DFT results

| formula | space group | method | theoretical band gap [eV] |
|---|---|---|---|
| SbAl4BAs6 | P3m1 | HSE06 | 0.00 |
| AlTe (aluminum monotelluride) | #12 | LDA | 1.21 |